First-principles data

Within r2SCAN+rVV10, a free-standing (-111) slab of monoclinic (P21/c) Hf0.5Zr0.5O2 with 6 cation layers (Hf and Zr in alternate planes, with 2 H2O taken up on each face, doped with 1 Ge for Hf per 44 Å² cell, dopants in the middle layers) (remark: not checked against measurements) is found to have an E_sol (from rutile GeO2, releasing m-HfO2) of 1.150 eV per Ge.

a freestanding (111)-oriented ZrO2 thin film 6 cation layers thick, cut from the ferroelectric orthorhombic Pca2_1 phase (polar axis c, with 1 × (OH⁻ added on the positive face and H⁺ added on the negative face), doped with 1 Ge for Zr per 46 Å² cell, dopants in the outermost cation layer at the polarization's positive face) was studied in r2SCAN+rVV10 (remark: not checked against measurements), where its E_sol (from rutile GeO2, releasing m-ZrO2) equals 0.502 eV per Ge.